- clean (001) surface of InAs in the β2(2×4) structure, neutral Al atom on In's site, 2.96 nm² cell: r2SCAN+rVV10 (remark: this method missed its lab check) ΔE_seg(6→2, 4-fold site), negative = favourable 0.24 eV, energy of segregation from the sixth to the second atomic layer at a threefold site, negative when favourable 0.41 eV, E_seg(6→4), negative = favourable -0.01 eV